crystal	symmetry	system	functional	theoretical bandgap energy [eV]
TiAl2	Cmmm	[001], [010] shear strain component = +6.75%	LDA	0.0